Calculated properties

Calculations on scandium gallium antimonide (ScGaSb$_{2}$) (P3m1) with DFT (LDA) yield a C$_{11}$ of 65.14 GPa, a C$_{12}$ of 33.01 GPa, a C$_{13}$ of 40.10 GPa, a C$_{33}$ of 90.46 GPa and a C$_{44}$ of 0.01 GPa.

With PBEsol+D3, we obtain for Be$_{3}$Cd$_{3}$SSe$_{5}$ (P3m1) (under biaxial strain of -4.5% in the (0001) plane) a m$_{e}$* of 0.11 m_e.